First-principles data

Compound  Space group  Method  Atomic volume [Å³ per atom]
Fe5Co6Ga  Cmmm  GGA-PBEsol  11